Calculations on RuRh2Zn (space group I-4m2) with HSE yield a density of states within about 0.2 eV of the Fermi energy of 0.717 states/eV per atom and an average Fermi velocity of 4.472 10⁵ m/s. Calculations on TaV3P2 (space group I4mm) with MS-B86bl yield a density of states within about 0.2 eV of the Fermi energy of 0.682 states/eV per atom.